AgAuHg₂S₂ (P1̄, No. 2)
functional: DFT (r2SCAN)
remark: doubtful: the cell and its end members may not have kept one structure
energy of mixing from AuHgS and AgHgS in the C2/m structure: -6.396 meV/atom